| Crystal | Space group | Functional | Hole mass (harmonic mean over directions) [m_e] |
|---|---|---|---|
| Zn3Cd3Se5Te | Cm, No. 8 | r2SCAN meta-GGA | 0.256 |